DFT results

crystal	case	functional	remark	result
amorphous Se59Ge26As15	-	r2SCAN+rVV10	a learned potential made the glass; this method failed its lab check; its conductivities tend to be low	κAF(300 K) 0.151 W/mK; coefficient of thermal diffusivity at room temperature 0.115 mm²/s
amorphous Te69Si23Ga8	-	r2SCAN with HSE06's shift	a learned potential made the glass; this method failed a lab check: Tauc gap, between like materials	theoretical band gap energy by the Tauc method 1.034 eV
amorphous In0.76Ga0.18Zn0.06O1.47	-	DFT-r2SCAN	a learned potential made the glass	static dielectric constant 15.436
amorphous Se94In6	-	r2SCAN+rVV10	a learned potential made the glass; this method failed its lab check; its conductivities tend to be low	thermal conductivity (Allen-Feldman, 600 K) 0.134 W/mK
amorphous HfO2-SiO2 (30 mol% SiO2, balance HfO2)	-	r2SCAN+rVV10	a learned potential made the glass; this method failed its lab check; its conductivities tend to be low	thermal conductivity (Allen-Feldman, 600 K) 0.820 W/mK
amorphous W0.25O0.75	P-on-O substitution	DFT-HSE06	this method missed its lab check; a learned potential made the glass; only 2 of 6 sites gave a value	1σ site-to-site variation in the vertical trap level above EV, charge state change 0 to +1 1.18 eV
amorphous Hf0.72Si0.28O0.8N0.8	-	r2SCAN+rVV10	a learned potential made the glass; this method failed its lab check; its conductivities tend to be low	thermal conductivity (Allen-Feldman, 600 K) 0.860 W/mK
amorphous Co60Y22Fe18	-	DFT-r2SCAN	a learned potential made the glass	mass density (ρ) 7.10 g cm⁻³